Simulation summary

MgAg5SbO6 (space group No. 163)
functional: r²SCAN
Sb NQCC (absolute value): 5.92 MHz
highest zero-field quadrupole resonance frequency of the Sb nuclei: 1.78 MHz
oxygen electric field gradient (Vzz): 7.66 ×10²¹ V/m²
EFG asymmetry (O): 0.45
O NQCC (absolute value): 4.74 MHz
highest zero-field quadrupole resonance frequency of the O nuclei: 1.37 MHz

MgCsI3 (space group No. 194)
functional: r2SCAN+rVV10
Mg NQCC (absolute value): 0.398 MHz
highest zero-field quadrupole resonance frequency of the Mg nuclei: 0.119 MHz
iodine electric field gradient (Vzz): -15.9 ×10²¹ V/m²
EFG asymmetry (I): 0.48
I NQCC (absolute value): 265 MHz
highest zero-field quadrupole resonance frequency of the I nuclei: 76.3 MHz

CdSb-type ZnSb
functional: r²SCAN
Sb NQCC (absolute value): 265 MHz
highest zero-field quadrupole resonance frequency of the Sb nuclei: 75.5 MHz

TaTiSr2O6 (space group No. 2)
functional: r2SCAN+U
Ti NQCC (absolute value): 35.3 MHz
highest zero-field quadrupole resonance frequency of the Ti nuclei: 7.50 MHz
tantalum electric field gradient (Vzz): 6.28 ×10²¹ V/m²
EFG asymmetry (Ta): 0.47
Ta NQCC (absolute value): 482 MHz
highest zero-field quadrupole resonance frequency of the Ta nuclei: 101 MHz

RuNaK2F6 (space group No. 14)
functional: r²SCAN
Na NQCC (absolute value): 0.184 MHz
highest zero-field quadrupole resonance frequency of the Na nuclei: 0.094 MHz
ruthenium electric field gradient (Vzz): -23.5 ×10²¹ V/m²
EFG asymmetry (Ru): 0.01
Ru NQCC (absolute value): 261 MHz
highest zero-field quadrupole resonance frequency of the Ru nuclei: 78.3 MHz

AlCoTa (space group No. 189)
functional: r²SCAN
Al NQCC (absolute value): 5.48 MHz
highest zero-field quadrupole resonance frequency of the Al nuclei: 1.64 MHz

SrNiIrAl5 (space group Imm2)
functional: r²SCAN
Ni NQCC (absolute value): 6.93 MHz
highest zero-field quadrupole resonance frequency of the Ni nuclei: 3.65 MHz

Sr2ZnO2BrCl (space group I4mm)
functional: r²SCAN
O NQCC (absolute value): 3.60 MHz
highest zero-field quadrupole resonance frequency of the O nuclei: 1.03 MHz
bromine electric field gradient (Vzz): 3.36 ×10²¹ V/m²
EFG asymmetry (Br): 0.00
Br NQCC (absolute value): 25.1 MHz
highest zero-field quadrupole resonance frequency of the Br nuclei: 12.5 MHz